First-principles data

Compound  Case  Functional  Remark  E<sub>TS</sub> − E(DB⁰) − E(HF, gas) [eV]
a Si dangling bond (backed by three C) near the interface of SiO2 on 4H-SiC(1-100)  0.2 Å into the 4H-SiC from interface 1, total charge 0, reaction: Si• + HF → Si-F + H  hybrid DFT (HSE06)  one path at one site in one model; the released atom ends up bonded, not free; a higher saddle may be missing; not checked against measurements  0.60